compound & space group & system & functional & remark & result \\
\hline
InGaSb2 & Pmc21 & (110) surface, 3.9 Å film & SCAN+rVV10 & doubtful: it includes the strain energy of another functional's geometry & specific surface energy 0.47 J/m^2 \\
MnCoGe & P63/mmc & W substituting for Ge, 1 in 12 & r²SCAN & - & D(E) averaged from about 0.4 eV below to about 0.4 eV above E_F 0.619 states/eV per atom; electron spin polarization in an energy window around E_F -16.71 %; total spin moment m_s of the cell 43.78 μB; largest on-site spin moment 3.348 μB \\
hexagonal Sn₅Cu₆Au & #187 & Pt substitutional on Cu (Pt_Cu) (site 1 of 3), 1 in 18 & HSE & doubtful & ΔE_sub -1.53 eV \\
rhombohedral Ge₂MnSe₄ & #166 & Ti substitutional on Mn (Ti_Mn), 1 in 4 & GGA-PBEsol & doubtful: it includes the strain energy of another functional's geometry & ΔE_sub -1.61 eV \\